Computed values

| Crystal | Symmetry | Case | Method | Remark | Result |
|---|---|---|---|---|---|
| InAlP2 | P-4m2 | vanadium (V, which isn't a vacancy) on In's site | r2SCAN meta-GGA | - | QTAIM charge of the V atom with the defect in the +1 charge state 1.38 e; QTAIM charge of the V atom with the defect in the 0 charge state 1.32 e; QTAIM charge of the V atom with the defect in the -1 charge state 1.19 e |
| bond-breaking step (CH3)2NNH2* → N(CH3)2* + NH2* on Rh(111) with a pre-adsorbed (Cp) layer of 1.9 nm⁻² | - | periodic surface cell of 1.57 square nanometres | r2SCAN+rVV10//rev-vdW-DF2 | the same calculation in rev-vdW-DF2 missed its lab check on clean surfaces' barriers; the slab's lower magnetic state isn't used | E_TS − E_IS, with the adsorbed reactant as initial state 0.37 eV |
| CdTe | - | point defect Ge_Te | DD-RSH-CAM | a further charge may be stable | q_min (lowest stable charge state) -2 e |
| the gas-phase protolysis WCl4F + HF → WCl3F2 + HCl | - | - | PBE0-D3(BJ)//ωB97X-D3(BJ) | the same calculation in ωB97M-V missed its lab check on transition metals' reaction enthalpies; strong spin-orbit coupling is left out | ΔH of reaction at 298 K -8.5 kJ mol⁻¹ |
| gas-phase insertion TaH3Cp2 + GeH2 → TaH2(GeH3)Cp2 | - | - | PBE0-D3(BJ)//ωB97X-D3(BJ) | the same calculation in ωB97M-V missed its lab check on transition metals' reaction enthalpies | ΔH of reaction at 298 K -226.3 kJ mol⁻¹ |
| c-In2O3 | - | Mo_In–Si_In pair, charge +2, spin 1, on the In site with 6 O at a mean 2.19 Å and the In site with 6 O at a mean 2.19 Å, about C1 symmetry, nucleus: In with 6 O at 2.16 to 2.33 Å, 3.41 Å from the atom with the most spin | r2SCAN on HSE06 geometries | the isotropic part lacks core polarization | isotropic part of the ¹¹⁵In hyperfine interaction 127 MHz; axial hyperfine parameter b for indium-115 (with A∥ = a + 2b) 1.40 MHz |
| Si-Ge bond breaking by F⁻(aq) in SiGe modeled as a Si(OH)2F-GeH3 cluster | - | with 3 extra explicit water molecules and 1 M etchant, via an associative route | PBE0-D3(BJ)/SMD//B3LYP-D4 | this method missed its lab check; the change with temperature is unreliable; ωB97M-V's barriers for Ge and SiGe are far above those from measured etch rates | base-10 logarithm of the per-bond Eyring rate in s⁻¹ at 80 °C and an etchant concentration of 1 mol L⁻¹ 5.8 |
| magnesium-doped BP (F-43m) with a dopant concentration of 6.7×10²⁰ atoms/cm³ (1.56% of the boron replaced) | - | periodic dopants in the neutral charge state, lattice vectors of the r2SCAN-relaxed undoped host | r2SCAN meta-GGA | not checked against measurements | mean lattice strain Δa/a on cell relaxation 0.416 %; linear lattice strain per unit dopant concentration 6.21 Å³; calculated lattice-strain component of ΔE_g upon doping 0.017 eV |
| orthorhombic IrSi | Pnma | point defect Zr_Ir | r2SCAN meta-GGA | not checked against measurements; may not be converged with the cell's size | dissolution energy of Zr with elemental bulk Zr and Ir as reference states 0.54 eV |
| orthorhombic ZrSi2 | Cmcm | vacancy-mediated In diffusion, Si-site substitution with a V_Si partner, c < a < b setting, rich conditions bounded by elemental references or zero vacancy formation energy, other phases neglected | r2SCAN meta-GGA | this method missed its lab check; diffusion in real samples may be far faster | Zr-rich activation energy for diffusion via equilibrium vacancies 1.22 eV; Si-rich activation energy for diffusion via equilibrium vacancies 2.01 eV |
| α-cristobalite SiO2(101) with 4.9 single silanols per nm² | - | N atom (in CuH3N2; bonded to 2 H and N; donating an H bond to O) of the adsorbed product of the step O-Cu(hfac)* + N2H4 → O-Cu(NHNH2)* + Hhfac (earlier: Cu(hfac)2 binds at O-H and loses hfac as Hhfac), coverage 0.61 per nm² | HSE06 ΔSCF on r2SCAN+rVV10 geometries | its lab check passed, but had no case like this; the product may have lower forms | E_B(N 1s) (adsorbate-free surface E_vac = 0, calibrated to one experimental line) 406.42 eV |
| non-crystalline Na2Si2O5 | - | one H2O molecule, static geometry at the minimum-energy site of one simulation cell, centre 1.42 Å from the closest atom of the guest-free glass, closest contact H···O = 1.56 Å | r2SCAN+rVV10 | a learned potential made the glass; bonds of the glass change; for the intact gas, which may also react with the glass | total Bader charge of the molecule -0.08 e; maximum bond length in the molecule 1.026 angstrom; greatest distance moved by any atom of the glass 1.50 angstrom; strain energy of the glass network 0.61 eV |
| amorphous oxide of In and Ga in the atomic ratio 3:1 | - | In atom (with a share of the trapped electrons; neighbours O at 2.15, 2.23 and 2.44 Å; H at 1.99 Å; nearest metal In at 2.95 Å; 1.55 Å from the defect) at an O vacancy with one H 2.6 Å away (charge -1; as H on metal; the missing O was bonded to 3 In; the metals nearest to the vacant site are In at 1.6 Å, In at 2.2 Å, In at 2.5 Å, In at 2.8 Å and Ga at 3.0 Å) | r2SCAN meta-GGA | such values missed their lab check, which had only other elements; a learned potential made the glass; it may ionize in a larger cell; metals trap two of the electrons, and in HSE06 such forms are almost never as stable as charge +1 | ¹¹⁵In quadrupole coupling C_Q (eQV_zz/h) -318 MHz; quadrupolar asymmetry parameter η_Q 0.54 |
| post-reaction complex of the gas-phase ligand exchange Pt(acac)2 + SiH2I2 → Pt(acac)I + SiH2IOC(CH3)(CHC(CH3)(O)) | - | singlet; acac: acetylacetonate | ωB97M-V//ωB97X-D3(BJ) | not checked against measurements | enthalpy at 298 K with respect to the infinitely separated reactants -155.3 kJ mol⁻¹ |
| unsupported (010) nanosheet comprising 6 cationic layers of orthorhombic Pca21-HfO2 | - | polar axis [001], H2O-covered surfaces (3 H2O/26 Å² each) | r2SCAN+rVV10 | not checked against measurements; the bare film is only metastable; some molecules are loosely bound and turn easily; sensitive to the arrangement of H | ionisation energy change ΔIE from the bare film (bulk band-edge reference, two-face average) -1.41 eV |
| amorphous In-Ga oxide (In:Ga = 2:1) | - | O atom (bonded to 4 In; 3.55 Å from the defect) at an O vacancy (charge +2; the missing O was bonded to 2 In and 1 Ga; nearest metals Ga at 1.9 Å, In at 2.5 Å, In at 2.8 Å, In at 3.2 Å and In at 3.6 Å) | LAK on r2SCAN geometries | such values missed their lab check; a learned potential made the glass; includes a lasting rearrangement of the glass | ¹⁷O quadrupole coupling C_Q (eQV_zz/h) -1.81 MHz |